Simulation summary

Task: estimate the rev-vdW-DF2 result for the band of the antisymmetric Hf-Cl stretch of Cl bonded to Hf (one mode per cell) at the reacting site after the step Hf-O-H* + HfCl4 → Hf-O-HfCl3* + HCl (earlier: HfCl4 binds at O-H and loses Cl as HCl, then H2O replaces the grafted group's Cl with OH, releasing HCl (three times)) on (101)-oriented alpha-cristobalite SiO₂ with 4.9 Q3 Si-OH surface sites per nm² (supercell cross-section 1.6 nm²) (remark: such values missed their lab check in r2SCAN+rVV10; the product may have lower forms; less sure, as it couples to atoms that were held).
Answer: ν̃_harm 302 cm⁻¹